Simulation summary

Formula & Symmetry & Case & Theory & Remark & Result & experimental value \\
\hline
molybdenum (Mo) & - & - & DFT-LDA & - & density of states within about 0.4 eV of the Fermi level 0.682 states/eV per atom; shear modulus (Hill average) 129.1 GPa; Young's modulus (Hill average) 338.9 GPa; elastic constant C11 527.3 GPa; elastic constant C12 189.2 GPa; elastic constant C44 107.7 GPa & shear modulus 119.64 GPa (polycrystal, 298 K), Young's modulus 324 GPa (bcc, 298 K), C11 460 GPa (bcc), C12 176 GPa (bcc), C44 109.2 GPa (bcc, 298 K) \\
barium copper mercury sulfide Ba₂CuHgS₄ & P4/mmm & Bi replacing Hg, site fraction 1/4 & DFT-LDA & doubtful & density of states within about 0.4 eV of the Fermi level 0.212 states/eV per atom & - \\
TaNbC2 & P3m1 & - & PW91 & - & density of states within about 0.4 eV of the Fermi level 0.739 states/eV per atom & - \\
LaNi4Ga & P-6m2 & - & DFT (PBEsol) & - & density of states within about 0.4 eV of the Fermi level 0.687 states/eV per atom & - \\
TiPtS₃Te & - & sheet & DFT (PBE) & doubtful & density of states within about 0.4 eV of the Fermi level 0.259 states/eV per atom & - \\
C14 HfAl₂ & - & Sc replacing Hf, site fraction 1/12 & DFT (PBEsol) & - & density of states within about 0.4 eV of the Fermi level 0.385 states/eV per atom & - \\
Ti₂ZrSe₄Te₂ & C2/m & - & PBE+D3(BJ) & - & density of states within about 0.4 eV of the Fermi level 0.379 states/eV per atom & - \\
NbMo₃S₄Se₄ & Pm & - & r²SCAN+D3(BJ) & - & density of states within about 0.4 eV of the Fermi level 0.297 states/eV per atom & - \\
hafnium titanium vanadium oxide Hf₂TiVO₈ & P2/m & neutral vanadium antisite on the Hf site, 24-atom simulation cell & DFT-LDA & - & density of states within about 0.4 eV of the Fermi level 0.303 states/eV per atom; spin polarisation near the Fermi level 93.73 %; net spin moment of the cell 2.999 μB; largest spin moment on one atom 1.025 μB & - \\
intermetallic TiTaRe₂ & Fm3̄m & neutral Ti-site vacancy, 32-atom simulation cell & DFT (PBE) & - & density of states within about 0.4 eV of the Fermi level 0.716 states/eV per atom & - \\
yttrium hexaboride (YB₆) & Pm3̄m & neutral Y-site vacancy, 28-atom simulation cell & DFT (r2SCAN) & - & density of states within about 0.4 eV of the Fermi level 0.057 states/eV per atom & - \\
GeSiCSn & P3m1 & - & PBE+D3(BJ) & - & density of states within about 0.4 eV of the Fermi level 0.087 states/eV per atom & - \\
ordered Si₀.₅Ge₀.₅ & Iba2 & - & DFT-LDA & - & density of states within about 0.4 eV of the Fermi level 0.157 states/eV per atom & - \\
nickel cobalt sulfide (NiCo₂S₄) & I4₁/amd & Pt replacing Co, site fraction 1/8 & DFT (PBE) & - & density of states within about 0.4 eV of the Fermi level 0.514 states/eV per atom & - \\
HfZrTiN3 & P3m1 & F substituting for N (next to 3 Hf and 3 Zr), 1 in 12 & DFT-LDA & - & density of states within about 0.4 eV of the Fermi level 0.370 states/eV per atom & - \\
ZrHfCN & P4/mmm & neutral N vacancy, 32-atom cell & DFT (PBEsol) & - & density of states within about 0.4 eV of the Fermi level 0.231 states/eV per atom & - \\